Computed values

Formula, Symmetry, Functional, Shortest distance from Ru to its first shell of neighbours [Å], Longest distance from Ru to its first shell of neighbours [Å]
La4Ru4AlGa, C2, r²SCAN, 2.578, 3.234